First-principles data

[rev-vdW-DF2] the reaction Ru(hfac)2(CO)2* → Ru(hfac)(CO)2* + hfac* on Ru(0001) precovered with 5.0 H per nm², 1.59 nm² cell, hfac: hexafluoroacetylacetonate (remark: the search may have missed a lower arrangement of the layer; DFT didn't follow the whole path): Ru–O distance in the transition state, breaking bond = 2.22 angstrom, modulus of the imaginary harmonic frequency of the transition structure on a rigid slab = 95 cm⁻¹, transition-state net Bader charge of the adsorbate = -1.72 e, E_ZPE(TS) − E_ZPE(IS) = -0.03 eV